[DFT-r2SCAN] low-density non-crystalline InGaZnO4 (mass density 5.53 g/cm³), O atom (neighbours Zn at 1.87 Å (which has 4 O), In at 2.03 Å (4 O), In at 2.08 Å (5 O)), quenched, defect-free, sample ID 6 (remark: not checked against measurements; a learned potential made the glass): O 1s binding energy shift in the initial-state approximation, relative to the O mean in the pristine film = 0.08 eV
[DFT-r2SCAN] amorphous In-Zn oxide (In:Zn = 1:2), O atom (bonded to 3 In and 1 Zn; 3.10 Å from the defect) at an O vacancy (charge 0; the missing O was bonded to 4 In; nearest metals In at 1.7 Å, In at 1.8 Å, In at 2.5 Å, Zn at 2.9 Å and In at 2.9 Å) (remark: not checked against measurements; a learned potential made the glass; includes a lasting rearrangement of the glass; with the core hole its sign may differ): O 1s binding energy shift in the initial-state approximation, relative to the O mean in the pristine film = -0.17 eV, initial-state contribution to the O 1s binding energy shift, referenced to the same atom with no defect present = -0.02 eV
[DFT-r2SCAN] amorphous In-Ga-Zn-O (In:Ga:Zn = 5:1:6), O atom (neighbours Ga at 2.02 Å (which has 4 O), Zn at 2.03 Å (4 O), In at 2.14 Å (5 O), In at 2.15 Å (5 O); 2.39 Å from the defect) at an O vacancy (charge 0; the missing O was bonded to 1 In, 1 Ga and 2 Zn; nearest metals Ga at 1.7 Å, In at 1.8 Å, Zn at 1.9 Å, Zn at 2.8 Å and Zn at 2.9 Å) (remark: not checked against measurements; a learned potential made the glass; with the core hole its sign may differ): O 1s binding energy shift in the initial-state approximation, relative to the O mean in the pristine film = 0.62 eV, initial-state contribution to the O 1s binding energy shift, referenced to the same atom with no defect present = 0.53 eV
[DFT-r2SCAN] amorphous In-Ga-Zn-O (In:Ga:Zn = 3:1:2), O atom (neighbours Ga at 1.84 Å (which has 4 O), Ga at 1.87 Å (4 O), Ga at 2.04 Å (5 O); H at 2.11 Å; 2.11 Å from the defect) at interstitial H (charge -1; as H on metal; nearest metals In at 1.7 Å, Ga at 1.9 Å, Zn at 2.9 Å, Ga at 3.0 Å and Ga at 3.2 Å) (remark: not checked against measurements; a learned potential made the glass; usually not the lowest form at this charge; without the cell's charged background, about 0.2 eV higher per unit of positive charge; with the core hole its sign may differ): O 1s binding energy shift in the initial-state approximation, relative to the O mean in the pristine film = -0.30 eV, initial-state contribution to the O 1s binding energy shift, referenced to the same atom with no defect present = -0.77 eV
[DFT-r2SCAN] amorphous InGaO_x (In/Ga = 1/1), O atom (bonded to 3 In and 1 Ga; 3.94 Å from the defect) at an O vacancy (charge +2; the missing O was bonded to 2 In and 1 Ga; nearest metals In at 2.1 Å, In at 2.7 Å, Ga at 3.0 Å, Ga at 3.1 Å and Ga at 3.2 Å) (remark: not checked against measurements; a learned potential made the glass; includes a lasting rearrangement of the glass; without the cell's charged background, about 0.2 eV higher per unit of positive charge; with the core hole its sign may differ): O 1s binding energy shift in the initial-state approximation, relative to the O mean in the pristine film = 0.09 eV, initial-state contribution to the O 1s binding energy shift, referenced to the same atom with no defect present = -0.18 eV
[DFT-r2SCAN] amorphous form of Ga2O3, O atom (bonded to 4 Ga; 2.79 Å from the defect) at an O vacancy holding two H (charge 0; as two H on metals; the missing O was bonded to 3 Ga; nearest metals Ga at 1.6 Å, Ga at 1.8 Å, Ga at 2.7 Å, Ga at 2.8 Å and Ga at 3.4 Å) (remark: not checked against measurements; a learned potential made the glass; with the core hole its sign may differ): O 1s binding energy shift in the initial-state approximation, relative to the O mean in the pristine film = 0.69 eV, initial-state contribution to the O 1s binding energy shift, referenced to the same atom with no defect present = 0.08 eV
[DFT-r2SCAN] amorphous In-Ga-Zn-O (In:Ga:Zn = 4:2:3), O atom (bonded to 2 In and 2 Zn; 3.50 Å from the defect) at an O vacancy (charge +2; the missing O was bonded to 2 In and 1 Zn; nearest metals Zn at 2.0 Å, In at 2.4 Å, In at 2.6 Å, In at 3.1 Å and Zn at 3.1 Å) (remark: not checked against measurements; a learned potential made the glass; without the cell's charged background, about 0.2 eV higher per unit of positive charge; with the core hole its sign may differ): O 1s binding energy shift in the initial-state approximation, relative to the O mean in the pristine film = -0.34 eV, initial-state contribution to the O 1s binding energy shift, referenced to the same atom with no defect present = -0.05 eV
[DFT-r2SCAN] amorphous In-Ga-Zn-O (In:Ga:Zn = 5:1:3), O atom (bonded to 3 In and 1 Zn; to 2 In and 1 Zn without the defect; 3.54 Å from the defect) at an O vacancy (charge +2; the missing O was bonded to 4 In; nearest metals In at 2.1 Å, In at 2.4 Å, In at 2.5 Å, In at 2.6 Å and Zn at 3.7 Å) (remark: not checked against measurements; a learned potential made the glass; without the cell's charged background, about 0.2 eV higher per unit of positive charge; with the core hole its sign may differ): O 1s binding energy shift in the initial-state approximation, relative to the O mean in the pristine film = 0.27 eV, initial-state contribution to the O 1s binding energy shift, referenced to the same atom with no defect present = 0.33 eV
[DFT-r2SCAN] amorphous In-Ga-Zn-O (In:Ga:Zn = 3:1:1), O atom (bonded to 2 In and 1 Ga; 2.91 Å from the defect) at an O vacancy holding two H (charge 0; as two H on metals; the missing O was bonded to 2 In and 2 Zn; nearest metals Zn at 1.9 Å, In at 2.2 Å, Zn at 2.5 Å, In at 2.5 Å and Zn at 3.0 Å) (remark: not checked against measurements; a learned potential made the glass; with the core hole its sign may differ): O 1s binding energy shift in the initial-state approximation, relative to the O mean in the pristine film = 0.09 eV, initial-state contribution to the O 1s binding energy shift, referenced to the same atom with no defect present = 0.12 eV
[DFT-r2SCAN] amorphous InGaO_x (In/Ga = 3/1), O vacancy holding one H (charge -1; with two electrons trapped on metals) (remark: not checked against measurements; a learned potential made the glass; without the cell's charged background, about 0.2 eV higher per unit of positive charge; with the core hole its sign may differ; most sites may ionize in a larger cell; some sites include a lasting rearrangement of the glass; most sites are probably less stable than at charge +1): O 1s core-level shift ΔE_B in the initial-state approximation, averaged over all O within 4 Å of the defect and referenced to those atoms without the defect (mean value for 9 sites) = -0.07 eV, initial-state O 1s core-level shift (CLS) in binding energy, averaged over O within a 4 Å radius of the defect versus the same atoms in the pristine host, lowest among 9 defect sites = -0.23 eV, initial-state O 1s BE shift (avg. over O within 4 Å of the defect vs. same atoms without it, max. of 9 sites) = 0.26 eV
[DFT-r2SCAN] amorphous In-Ga-Zn oxide (In:Ga:Zn = 2:1:2), O atom (bonded to 2 In and 2 Zn; 3.81 Å from the defect) at an O vacancy holding two H (charge +2; as one H on metal and a hydroxyl; the missing O was bonded to 2 In and 2 Zn; nearest metals In at 2.2 Å, In at 2.6 Å, Zn at 2.7 Å, Zn at 3.0 Å and In at 3.8 Å) (remark: not checked against measurements; a learned potential made the glass; the structure isn't a minimum in HSE06; without the cell's charged background, about 0.2 eV higher per unit of positive charge; with the core hole its sign may differ): O 1s binding energy shift in the initial-state approximation, relative to the O mean in the pristine film = 0.54 eV, initial-state contribution to the O 1s binding energy shift, referenced to the same atom with no defect present = 0.39 eV
[DFT-r2SCAN] amorphous In-Ga-Zn-O (In:Ga:Zn = 2:1:1), O atom (bonded to 2 In and 1 Ga; 3.61 Å from the defect) at an O vacancy holding one H (charge +1; as H on metal; the missing O was bonded to 2 In and 1 Ga; nearest metals In at 2.1 Å, In at 2.4 Å, Zn at 2.6 Å, Ga at 2.7 Å and Zn at 3.1 Å) (remark: not checked against measurements; a learned potential made the glass; without the cell's charged background, about 0.2 eV higher per unit of positive charge; with the core hole its sign may differ): O 1s binding energy shift in the initial-state approximation, relative to the O mean in the pristine film = 0.20 eV, initial-state contribution to the O 1s binding energy shift, referenced to the same atom with no defect present = 0.04 eV
[DFT-r2SCAN] amorphous In-Ga-Zn-O (In:Ga:Zn = 1:3:2), O atom (bonded to 2 In and 2 Ga; 3.99 Å from the defect) at interstitial H (charge -1; as a hydroxyl; nearest metals Zn at 2.3 Å, Ga at 2.4 Å, Ga at 2.4 Å, In at 2.8 Å and In at 3.2 Å) (remark: not checked against measurements; a learned potential made the glass; metals trap two of the electrons, and in HSE06 such forms are almost never as stable as charge +1; includes a lasting rearrangement of the glass; without the cell's charged background, about 0.2 eV higher per unit of positive charge; with the core hole its sign may differ): O 1s binding energy shift in the initial-state approximation, relative to the O mean in the pristine film = 0.15 eV, initial-state contribution to the O 1s binding energy shift, referenced to the same atom with no defect present = 0.12 eV
[DFT-r2SCAN] amorphous In-Ga-Zn oxide (In:Ga:Zn = 1:1:2), O atom (bonded to 2 In, 1 Ga and 1 Zn; 2.79 Å from the defect) at an O vacancy (charge 0; the missing O was bonded to 1 In, 1 Ga and 2 Zn; nearest metals Zn at 1.6 Å, In at 1.9 Å, Zn at 2.3 Å, Ga at 2.5 Å and Zn at 3.2 Å) (remark: not checked against measurements; a learned potential made the glass; it may ionize in a larger cell; includes a lasting rearrangement of the glass; with the core hole its sign may differ): O 1s binding energy shift in the initial-state approximation, relative to the O mean in the pristine film = -0.37 eV, initial-state contribution to the O 1s binding energy shift, referenced to the same atom with no defect present = -0.04 eV
[DFT-r2SCAN] amorphous InZnO_x (In/Zn = 1/3), O atom (bonded to 3 In and 1 Zn; 3.31 Å from the defect) at interstitial H (charge -1; as H on metal; nearest metals Zn at 1.8 Å, Zn at 1.9 Å, In at 2.1 Å, Zn at 2.9 Å and Zn at 3.0 Å) (remark: not checked against measurements; a learned potential made the glass; usually not the lowest form at this charge; without the cell's charged background, about 0.2 eV higher per unit of positive charge; with the core hole its sign may differ): O 1s binding energy shift in the initial-state approximation, relative to the O mean in the pristine film = -0.36 eV, initial-state contribution to the O 1s binding energy shift, referenced to the same atom with no defect present = 0.00 eV